Calculated properties

Q: What does RPBE on r2SCAN+rVV10 geometries give for one Pd atom on free-standing pristine graphene, at 2% biaxial tension (remark: not checked against measurements)?
A: The ΔE‡ for passage through the sheet, relative to the landing site is 10.14 eV.

Task: estimate the r2SCAN+rVV10 result for an isolated Mo atom on suspended defect-free single-layer 2H-MoS2, strained 4% biaxially in tension (remark: not checked against measurements; may not be converged; a trap on the path costs more to leave; assumes that the spin changes freely).
Answer: ΔE‡ for passage through the sheet, relative to the landing site 0.25 eV

Task: estimate the r2SCAN+rVV10 result for one cesium atom on an unsupported 1H-WS2 monolayer with a pair of sulfur vacancies stacked directly above one another in the two faces (remark: not checked against measurements).
Answer: ΔE‡ for passage through the sheet, relative to the landing site 10.52 eV

Q: What does r2SCAN+rVV10 give for one Na atom on free-standing monolayer 1H-WS2 with a vacancy of one W and all its six S neighbours (remark: not checked against measurements; may not be converged; the empty opening is metastable; assumes that the spin changes freely; leaving the opening costs more)?
A: The ΔE‡ for passage through the sheet, relative to the landing site is 0.25 eV and the Eb for penetration through the sheet, from the most stable site is 0.38 eV.

Q: What does HSE06+rVV10 on r2SCAN+rVV10 geometries give for 1H-MoTe2 monolayer, free-standing, with one top-side Te point vacancy and one Ta atom (remark: not checked against measurements; leaving the opening costs more)?
A: The energy barrier for penetration through the sheet from above, measured from the landing site is 1.55 eV and the Ea for penetration of the sheet from below, from the landing site is 1.80 eV.

Task: estimate the HSE06+rVV10 on r2SCAN+rVV10 geometries result for Mn adatom on a free-standing 1T-PtS2 monolayer containing a single top-layer S vacancy (remark: not checked against measurements; from below, a trap on the path costs more to leave).
Answer: energy barrier for penetration through the sheet from above, measured from the landing site 2.09 eV and Ea for penetration of the sheet from below, from the landing site 1.74 eV

Task: estimate the r2SCAN+rVV10 result for single Au adatom on a free-standing pristine 1H-WSe2 monolayer (remark: not checked against measurements).
Answer: ΔE‡ for passage through the sheet, relative to the landing site 4.33 eV

Q: What does RPBE on r2SCAN+rVV10 geometries give for one Nb atom on free-standing monolayer 1H-WS2 with a vacancy of one W and three of its S neighbours (cut from the upper face) (remark: not checked against measurements; leaving the opening costs more; this method shows no barrier at that structure)?
A: The energy barrier for penetration through the sheet from above, measured from the landing site is -0.01 eV.